[LAK] an N vacancy in a stack of amorphous HfO2 between TiN(111) electrodes with 5.2 more O per nm², 3.6 Å inside the electrode from interface 1, at a site bonded to 6 Ti, 8.6×10¹³ per cm² (remark: one site in one model; the oxide holds a little charge at the Fermi level; only its sign was checked against measurements): ΔΦB,n (> 0 when the effective work function increases) = -0.01 eV